First-principles data

compound; space group; case; method; result; experimental value
LiSrCrN3; P21; -; r2SCAN meta-GGA; "mass density 3.95 g/cm³; signed distance to the hull of all other phases (positive above) 67 meV/atom; cohesive energy (E_coh) 4.36 eV/atom"; -
Cs7Fe4Te8; Cmm2; -; DFT (PBE); "mass density 4.40 g/cm³; signed distance to the hull of all other phases (positive above) 7 meV/atom; cohesive energy (E_coh) 2.98 eV/atom"; -
NbO; P-6m2; -; DFT (PBE); "mass density 7.99 g/cm³; signed distance to the hull of all other phases (positive above) 580 meV/atom; cohesive energy (E_coh) 6.49 eV/atom; DOS(EF) 0.54 per eV per atom"; NbO (Pm-3m): density 7.26 g/cm³ (293 K), cohesive energy 7.3 eV per atom (heat of atomization of crystalline solid)
RbYS2; P4/nmm; -; r2SCAN+rVV10; "mass density 3.68 g/cm³; signed distance to the hull of all other phases (positive above) 275 meV/atom; cohesive energy (E_coh) 4.74 eV/atom"; -
Ag2PbO2; C2/c; -; r2SCAN+rVV10; "mass density 8.84 g/cm³; signed distance to the hull of all other phases (positive above) -4 meV/atom; cohesive energy (E_coh) 3.65 eV/atom"; -
InCrO3; R3c; -; r2SCAN+U; "mass density 6.48 g/cm³; signed distance to the hull of all other phases (positive above) 43 meV/atom"; -
L12 HfPt3; -; -; r2SCAN meta-GGA; "mass density 19.72 g/cm³; signed distance to the hull of all other phases (positive above) -143 meV/atom; cohesive energy (E_coh) 7.00 eV/atom; DOS(EF) 0.05 per eV per atom"; -
L21 TbAg2In; -; -; DFT (PBE); "mass density 9.41 g/cm³; signed distance to the hull of all other phases (positive above) -39 meV/atom; DOS(EF) 0.36 per eV per atom"; -
VO2(M1); P21/c; -; r2SCAN+U; "mass density 4.64 g/cm³; signed distance to the hull of all other phases (positive above) -9 meV/atom"; density 4.65 g/cm³ (specific gravity)
Li2Si2O5; P1; -; r2SCAN meta-GGA; "mass density 2.28 g/cm³; signed distance to the hull of all other phases (positive above) 57 meV/atom; cohesive energy (E_coh) 5.74 eV/atom"; Li2Si2O5 (phase not stated): density 2.454 g/cm³
Ta4Co; P213; -; DFT (PBE); "mass density 15.38 g/cm³; signed distance to the hull of all other phases (positive above) 99 meV/atom; cohesive energy (E_coh) 7.57 eV/atom; DOS(EF) 1.08 per eV per atom"; -
Ag2TeS3; Cc; -; DFT (PBE); "mass density 4.93 g/cm³; signed distance to the hull of all other phases (positive above) 0 meV/atom; cohesive energy (E_coh) 2.81 eV/atom"; -
EuO(OH); R-3m; -; r2SCAN meta-GGA; "mass density 6.20 g/cm³; signed distance to the hull of all other phases (positive above) 28 meV/atom; cohesive energy (E_coh) 4.92 eV/atom"; -
MgCoF5; C2/c; -; r2SCAN+U; "mass density 3.54 g/cm³; signed distance to the hull of all other phases (positive above) 37 meV/atom"; -
TiAuAl; P63/mmc; -; r2SCAN meta-GGA; "mass density 9.19 g/cm³; signed distance to the hull of all other phases (positive above) -38 meV/atom; cohesive energy (E_coh) 4.46 eV/atom; DOS(EF) 0.57 per eV per atom"; -
VPO3; P-31c; -; r2SCAN+U; "mass density 3.79 g/cm³; signed distance to the hull of all other phases (positive above) 58 meV/atom"; -
Cs2BaI4; Imma; without spin polarization; DFT (PBE); "mass density 3.21 g/cm³; cohesive energy (E_coh) 2.88 eV/atom"; Cs2BaI4 (phase not stated): density 4.5 g/cm³ (Eu-doped)
Mn3Sb2As; Cmcm; -; r2SCAN meta-GGA; "mass density 6.64 g/cm³; signed distance to the hull of all other phases (positive above) 7 meV/atom; cohesive energy (E_coh) 3.24 eV/atom; DOS(EF) 0.41 per eV per atom"; -
MnC6S; Amm2; -; r2SCAN+rVV10; "mass density 2.46 g/cm³; signed distance to the hull of all other phases (positive above) 126 meV/atom; cohesive energy (E_coh) 6.75 eV/atom"; -
rutile TiO2; -; without spin polarization; DFT (PBE); "mass density 4.15 g/cm³; cohesive energy (E_coh) 6.86 eV/atom"; TiO2 (rutile, P42/mnm): density 4.2 g/cm³ (specific gravity), cohesive energy 6.5805 eV per atom (0 K)
Sr4Ni2V2O11; R32; -; r2SCAN meta-GGA; "mass density 4.96 g/cm³; cohesive energy (E_coh) 5.66 eV/atom"; -
Zr5B4Cl; P-3m1; -; DFT (PBE); "mass density 5.69 g/cm³; signed distance to the hull of all other phases (positive above) 19 meV/atom; cohesive energy (E_coh) 6.60 eV/atom; DOS(EF) 0.37 per eV per atom"; -
SrO; Imm2; -; r2SCAN meta-GGA; "mass density 4.53 g/cm³; cohesive energy (E_coh) 5.08 eV/atom; DOS(EF) 0.121 per eV per atom"; SrO (Fm-3m): density 5.009 g/cm³ (298 K), cohesive energy 240 kcal/mol
Be2HCl3; C2; -; r2SCAN+rVV10; "mass density 1.89 g/cm³; cohesive energy (E_coh) 3.60 eV/atom"; -